First-principles data

lanthanum ruthenium silicide (La2RuSi) (space group R3m), (11-20) surface plane, 6.3-Å-thick slab by PET-MAD-S 1.6 (machine-learned potential) -> surface energy 1.03 J/m²